Computed values

compound, symmetry, case, method, remark, result
Rh, "Fm-3m, no. 225", "fluorine atoms randomly occupying rhodium lattice sites, 12.0 per 100 lattice sites", PBEsol, the lattice partly rebuilt itself on relaxing, "atomic RMSD from ideal lattice sites 0.31 Å; largest principal strain against the perfect crystal at equal volume, in any cell, uncertain by up to 2 points 0.6 %"
CoSi2, Fm-3m, "randomly placed Cl atoms on Co sites, 5.8 per 100 lattice sites, or 17% of the Co sites", PBEsol, many defects may have changed form on relaxing; not fully relaxed, "atomic RMSD from ideal lattice sites 0.37 Å; largest principal strain against the perfect crystal at equal volume, in any cell, uncertain by up to 2 points 2.5 %"
Ru, "P63/mmc, no. 194", "titanium atoms randomly occupying ruthenium lattice sites, 6.2 per 100 lattice sites", PBEsol, -, "atomic RMSD from ideal lattice sites 0.03 Å; largest principal strain against the perfect crystal at equal volume, in any cell, uncertain by up to 2 points 0.2 %"
Ta, "Im-3m, no. 229", "magnesium atoms randomly occupying tantalum lattice sites, 12.0 per 100 lattice sites", PBEsol, -, "atomic RMSD from ideal lattice sites 0.07 Å; largest principal strain against the perfect crystal at equal volume, in any cell, uncertain by up to 2 points 0.3 %"
AlRu, "Pm-3m, no. 221", "silicon atoms randomly occupying aluminum lattice sites, 25.0 per 100 lattice sites, or 50% of the Al sites", PBEsol, -, "atomic RMSD from ideal lattice sites 0.06 Å; largest principal strain against the perfect crystal at equal volume, in any cell, uncertain by up to 2 points 0.2 %"
Al2Cu, "I4/mcm, no. 140", "randomly distributed F interstitials, 11.9 per 100 lattice sites", PBEsol, "a cell changed shape, which a film might not allow", "atomic RMSD from ideal lattice sites 0.28 Å; largest principal strain against the perfect crystal at equal volume, in any cell, uncertain by up to 2 points 3.8 %; mean number of aluminum neighbours around an interstitial 2"
TiN, "Fm-3m, no. 225", "copper atoms randomly occupying titanium lattice sites, 12.0 per 100 lattice sites, or 24% of the Ti sites", PBEsol, -, "atomic RMSD from ideal lattice sites 0.19 Å; largest principal strain against the perfect crystal at equal volume, in any cell, uncertain by up to 2 points 1.2 %"